Simulation summary

We ran r2SCAN+rVV10 on a polar o-phase (Pca21) Hf0.5Zr0.5O2 (111) film with 10 layers of metal ions and vacuum on both sides (polar axis c, Hf and Zr in alternate planes, bare) (remark: not checked against measurements) and found that its mean cation–O bond length for 2-coordinate O on the negatively polarized surface is 1.99 Å, its mean Bader charge q_B of oxygen with 2 cation neighbours at the negatively polarised face is -1.25 e, its mean cation–O bond length for 3-coordinate O on the negatively polarized surface is 2.14 Å, its mean Bader charge q_B of oxygen with 3 cation neighbours at the negatively polarised face is -1.34 e, its mean cation–O bond length for 4-coordinate O on the negatively polarized surface is 2.20 Å and its mean Bader charge q_B of oxygen with 4 cation neighbours at the negatively polarised face is -1.33 e.